Computed values

Formula, System, Method, Remark, Result
amorphous In-Zn oxide (In:Zn = 1:3), "O atom (bonded to 4 Zn; 2.91 Å from the defect) at interstitial H (charge -1; as a hydroxyl; nearest metals Zn at 2.5 Å, In at 2.5 Å, Zn at 2.6 Å, In at 2.7 Å and Zn at 2.7 Å)", HSE06 on r2SCAN geometries, "such values missed their lab check; a learned potential made the glass; it may ionize in a larger cell; metals trap two of the electrons, and in HSE06 such forms are almost never as stable as charge +1", ¹⁷O quadrupole coupling constant (C_Q) 2.87 MHz
near-interface H interstitial at Si₃N₄ on GaN(11̄00), "1.3 Å into the amorphous Si3N4 from interface 2, bonded to 1 N at charge +1, bonded to 1 Si at charge -1, Fermi level at the VBM of GaN, against H2 molecules", HSE06, one site in one model; not checked against measurements, formation energy of the defect with charge q = -1 4.26 eV
solid Lu(C5Me5)2(allyl), "molecular crystal, space group I-4, 4 formula units per primitive cell", r2SCAN-D4//rev-vdW-DF2, the same calculation in rev-vdW-DF2 missed its lab check on differences between like compounds, vibrationless sublimation energy Δ_subE at 0 K 113.1 kJ/mol; ΔH_sub(298 K) estimated as ΔE_static − 2RT 108.1 kJ/mol; D4 dispersion correction to the static sublimation energy 75.7 kJ/mol
bare Ni(111), "ordered monolayer of the phosphonic acid C6H7O3P (R-PO(OH)2 → RPO3H* + ½ H2, R = phenyl), 3.85 molecules per nm², 2 per cell", optB88-vdW on rev-vdW-DF2 geometries, not checked against measurements, "per-molecule reaction energy ΔEr (from the uncoated surface and gaseous reactant, ΔEr < 0 favorable) -2.12 eV"